Calculated properties

Calculations on TaO2(ClO2) [Pm] with r2SCAN+rVV10 yield a minimum optical vibrational frequency of -19 cm^-1 and a max. Gamma-point phonon frequency (incl. LO/TO splitting) of 948 cm^-1. Calculations on Rb2BeSe2 [No. 72] with r2SCAN+rVV10 yield a minimum optical vibrational frequency of 61 cm^-1, a max. Gamma-point phonon frequency (incl. LO/TO splitting) of 477 cm^-1 and a total hyperbolic bandwidth of 139 cm^-1.